Simulation summary

Within r2SCAN, an In atom (bonded to 6 O at 2.06 to 2.27 Å) in amorphous mixed oxide of indium, gallium and zinc in the atomic proportions 2:1:2 (defect-free, melt-quenched sample 5) (remark: such values missed their lab check, which had only other elements; a learned potential made the glass) is found to have a ¹¹⁵In C_Q of 197 MHz and an asymmetry parameter η of the electric field gradient tensor of 0.61. An In atom (bonded to 5 O; 3.20 Å from the defect) at an O vacancy with one H 2.2 Å away (charge -1; as H on metal; the missing O was bonded to 2 In and 1 Zn; the metals nearest to the vacant site are In at 1.6 Å, In at 1.8 Å, Zn at 2.3 Å, In at 3.2 Å and In at 3.3 Å) in amorphous In-Zn oxide (In:Zn = 1:1) was studied in HSE06 on r²SCAN geometries (remark: such values missed their lab check, which had only other elements; a learned potential made the glass; the structure isn't a minimum in HSE06; it may ionize in a larger cell; metals trap two of the electrons, and in HSE06 such forms are almost never as stable as charge +1), where its ¹¹⁵In C_Q equals 310 MHz. Within r2SCAN, an In atom (bonded to 6 O; 3.26 Å from the defect) at interstitial H (charge -1; as H on metal; nearest metals Zn at 1.6 Å, In at 1.8 Å, Zn at 2.4 Å, Zn at 2.9 Å and Zn at 3.1 Å) in amorphous In-Zn-O with In:Zn = 1:2 (remark: such values missed their lab check, which had only other elements; a learned potential made the glass; usually not the lowest form at this charge; the sign means little, as η is near 1) is found to have a ¹¹⁵In C_Q of 161 MHz and an asymmetry parameter η of the electric field gradient tensor of 0.97. An In atom (bonded to 5 O and 1 H; to 5 O without the defect; 2.01 Å from the defect) at an O vacancy holding one H (charge +1; as H on metal; the missing O was bonded to 2 In, 1 Ga and 1 Zn; nearest metals In at 2.0 Å, In at 2.1 Å, Ga at 2.7 Å, Zn at 2.9 Å and Zn at 3.0 Å) in amorphous mixed oxide of indium, gallium and zinc in the atomic proportions 3:2:1 was studied in HSE06 on r²SCAN geometries (remark: such values missed their lab check, which had only other elements; a learned potential made the glass), where its ¹¹⁵In C_Q equals -156 MHz. An In atom (bonded to 6 O; to 7 O without the defect; 2.47 Å from the defect) at an O vacancy (charge +2; the missing O was bonded to 4 In; nearest metals In at 2.2 Å, In at 2.3 Å, In at 2.3 Å, In at 2.5 Å and In at 3.6 Å) in amorphous In-Ga-O with In:Ga = 2:1 was studied in LAK on r²SCAN geometries (remark: such values missed their lab check, which had only other elements; a learned potential made the glass), where its ¹¹⁵In C_Q equals -158 MHz. Within HSE06 on r²SCAN geometries, an In atom (bonded to 5 O; 3.45 Å from the defect) at an O vacancy (charge 0; the missing O was bonded to 3 In; nearest metals In at 1.5 Å, In at 2.2 Å, In at 2.6 Å, In at 3.5 Å and Zn at 3.5 Å) in amorphous mixed oxide of indium, gallium and zinc in the atomic proportions 5:1:6 (remark: such values missed their lab check, which had only other elements; a learned potential made the glass; includes a lasting rearrangement of the glass) is found to have a ¹¹⁵In C_Q of -123 MHz. An In atom (bonded to 5 O at 2.03 to 2.41 Å) in amorphous In-Zn oxide (In:Zn = 2:1) (defect-free, quenched sample 5) was studied in r2SCAN (remark: such values missed their lab check, which had only other elements; a learned potential made the glass), where its ¹¹⁵In C_Q equals -208 MHz and its asymmetry parameter η of the electric field gradient tensor equals 0.33. An In atom (bonded to 6 O; to 5 O without the defect; 2.82 Å from the defect) at interstitial H (charge -1; as a hydroxyl; nearest metals Ga at 2.4 Å, Zn at 2.4 Å, Ga at 2.5 Å, Ga at 2.5 Å and In at 2.8 Å) in amorphous mixed oxide of indium, gallium and zinc in the atomic proportions 1:4:1 was studied in LAK on r²SCAN geometries (remark: such values missed their lab check, which had only other elements; a learned potential made the glass; metals trap two of the electrons, and in HSE06 such forms are almost never as stable as charge +1), where its ¹¹⁵In C_Q equals -132 MHz. An In atom (bonded to 6 O at 2.08 to 2.38 Å) in amorphous In-Ga-O with In:Ga = 1:2 (defect-free, melt-quenched sample 8) was studied in r2SCAN (remark: such values missed their lab check, which had only other elements; a learned potential made the glass), where its ¹¹⁵In C_Q equals 197 MHz and its asymmetry parameter η of the electric field gradient tensor equals 0.87. Within r2SCAN, an In atom (bonded to 6 O; 3.93 Å from the defect) at an O vacancy holding one H (charge -1; as H on metal; the missing O was bonded to 2 In, 1 Ga and 1 Zn; nearest metals In at 1.7 Å, Zn at 2.2 Å, Ga at 2.3 Å, In at 3.1 Å and Ga at 3.4 Å) in amorphous In-Ga-Zn oxide (In:Ga:Zn = 2:3:1) (remark: such values missed their lab check, which had only other elements; a learned potential made the glass; it may ionize in a larger cell; metals trap two of the electrons, and in HSE06 such forms are almost never as stable as charge +1) is found to have a ¹¹⁵In C_Q of 167 MHz and an asymmetry parameter η of the electric field gradient tensor of 0.83. Within LAK on r²SCAN geometries, an In atom (with a share of the trapped electrons; neighbours O at 2.11, 2.21, 2.27 and 2.59 Å; H at 2.08 Å; nearest metal In at 2.84 Å; 1.55 Å from the defect) at an O vacancy holding one H (charge -1; as H on metal; the missing O was bonded to 2 In and 1 Zn; nearest metals In at 1.5 Å, In at 1.8 Å, Zn at 2.1 Å, Ga at 3.3 Å and Zn at 3.5 Å) in low-density non-crystalline InGaZnO4 (mass density 5.24 g/cm³) (remark: such values missed their lab check, which had only other elements; a learned potential made the glass; it may ionize in a larger cell; metals trap two of the electrons, and in HSE06 such forms are almost never as stable as charge +1) is found to have a ¹¹⁵In C_Q of 208 MHz and an asymmetry parameter η of the electric field gradient tensor of 0.26. Within LAK on r²SCAN geometries, an In atom (bonded to 4 O and 1 H; to 5 O without the defect; 2.08 Å from the defect) at an O vacancy holding one H (charge +1; as H on metal; the missing O was bonded to 4 In; nearest metals In at 2.2 Å, In at 2.3 Å, In at 2.3 Å, In at 2.6 Å and In at 3.9 Å) in amorphous In2O3 (remark: such values missed their lab check, which had only other elements; a learned potential made the glass) is found to have a ¹¹⁵In C_Q of -246 MHz.